First-principles data

revPBE+D3(BJ) gives wurtzite SiC (started as wurtzite) (remark: doubtful: it includes the strain energy of another functional's geometry) a total energy with respect to the R3m structure of 4.24 meV per atom.